Calculated properties

According to PBE+D3(BJ), Janus SnSSe has a cell volume per atom of 23.9 Å³/atom.
At the DFT-PBE level, Pb2HfRuO6 [Fm-3m] shows a cell volume per atom of 13.4 Å³/atom.
According to SevenNet-0 (machine-learned potential), NiBe [Pm-3m] has a cell volume per atom of 8.8 Å³/atom.
At the DFT-PBE level, L12 PtCu₃ shows a cell volume per atom of 12.9 Å³/atom.